reaction Ni(dmap)2* → Ni(CH3N(CH3)CH2C(CH3)O)(dmap)* + H* on Al/Ni-terminated NiAl(110) precovered with 4.9 Al(CH3) per nm², 1.64 nm² cell, dmap: 1-dimethylamino-2-propoxide by harmonic transition-state theory on RPBE//rev-vdW-DF2 (remark: the layer rearranges into a higher form than its reference, and a lower one may exist; an adsorbed state may be short-lived; the barrier may be too high, as the path starts above the reactants' lowest state; the reactant is unbound in this method, so this means little) -> log10 of the forward rate constant in s⁻¹ (200 °C) -8.6, log10 of the forward rate constant in s⁻¹ (300 °C) -5.1, log10 of the forward rate constant in s⁻¹ (400 °C) -2.5
the reaction cyclo[CH(SiI2)CHCHCHCH]* → cyclo[CH(SiI)CHCHCHCH]* + I* on Si-terminated ZrSi2(021) (axes c < a < b) by RPBE//rev-vdW-DF2 (remark: not checked against measurements) -> reaction energy (each species adsorbed separately) -1.24 eV
an extra Ge atom in amorphous AlN, Fermi level at mid-gap by HSE06 on r2SCAN geometries (remark: not checked against measurements; a learned potential made the glass; no lower charge was tried) -> most stable charge state 2 e
gas-phase dissociative electron attachment e⁻ + Zr(NMe2)3(SMe) → Zr(NMe2)2(SMe)⁻ + NMe2 by B2GP-PLYP-D3(BJ)//ωB97X-D3(BJ) (remark: not checked against measurements; a ground state's spin is unsure) -> thermochemical threshold energy at 0 K 3.67 eV
acetic acid vapor adsorbed on unpassivated Nb(110), intact molecule, surface coverage 0.81 nm^-2 by vdW-DF2 (remark: the same calculation in r2SCAN+rVV10 missed its lab check; at best metastable, as a reacted form is lower in r2SCAN+rVV10) -> adsorption energy (negative if bound) -1.69 eV
an O vacancy with 2 N in place of 2 O beside it near the interface of amorphous SiO2 on amorphous InGaZnO4 (model 2), 6.6 Å into the amorphous InGaZnO4 from interface 1 by hybrid DFT (HSE06) (remark: one site in one model; involves a charge at which two N have bonded as N2 or its anion) -> net spin moment (charge state +6) 0.00 μB
substitutional Fe on the Mo site next to Se vacancy in freestanding 2H-MoSe2 monolayer by r2SCAN+rVV10 + spin-orbit coupling (remark: such values missed their lab check) -> transition level above valence band (-1/-2) 1.93 eV, transition level below conduction band (-1/-2) -0.47 eV, transition level relative to the vacuum level (-1/-2) -3.55 eV
the first transition state in the aqueous cleavage of the Hf-O bond of Hf(OH)3-OZr(OH)3 (a cluster model of doped or mixed HfO2) by F⁻, 3 further explicit waters, etchant at 1 mol/L, a path on which the metal first binds the new group; at this point: Hf-F forms by ωB97M-V/SMD//B3LYP-D4 -> Hf-O Wiberg bond order (bond to the leaving group) 0.46
In-Ga-Zn oxide (amorphous, 2:1:3 metal atomic ratio), 12 Ga atoms, undefected host, quenched structure no. 3 by HSE06 on r2SCAN geometries (remark: such values missed their lab check; a learned potential made the glass) -> mean size of the quadrupole coupling C_Q of ⁷¹Ga (over all) 14.1 MHz, mean size of the quadrupole coupling C_Q of ⁷¹Ga (over the 9 bonded to 4 O) 14.3 MHz, mean size of the quadrupole coupling C_Q of ⁷¹Ga (over the 3 bonded to 5 O) 13.4 MHz
Ti2AlN [P63/mmc], calcium diffusing by the vacancy mechanism, occupying the Al lattice site, associated with a missing Al atom by optB86b-vdW on r2SCAN geometries (remark: not checked against measurements) -> solute-vacancy binding energy (positive if they attract) 0.17 eV
amorphous SiO2 with 4.1 OH per nm², C atom (in C2H8NSi; bonded to 2 H, N and C) of the adsorbed product of the step O-SiH2(NEt2)* → O-SiH2(NHEt)* + CH2=CH2 (earlier: SiH2(NEt2)2 binds at O-H and loses NEt2 as HNEt2), coverage 0.69 per nm² by HSE06 ΔSCF on r2SCAN+rVV10 geometries (remark: its lab check passed, but had no case like this; one small patch, and a learned potential made the glass; the surface is metastable, as it has a lower form; the product may have lower forms) -> core-level C 1s binding energy (from the vacuum level of the adsorbate-free surface, calibrated to one measured line) 291.57 eV
Ca/Zr co-doped BaTiO3 perovskite (2 Ca replacing Ba and 2 Zr replacing Ti per 8 f.u.), stress-free SQS, one configuration, sp. gr. Cm, pseudocubic c ≥ b ≥ a by PBEsol on r2SCAN+rVV10 geometries (remark: not checked against measurements; its symmetry isn't settled) -> mean Born effective charge of Ti along a 6.14 e, mean Born effective charge of Ti along b 6.14 e, mean Born effective charge of Ti along c 5.09 e, mean Born effective charge of Zr along a 6.61 e, mean Born effective charge of Zr along b 6.61 e, mean Born effective charge of Zr along c 6.16 e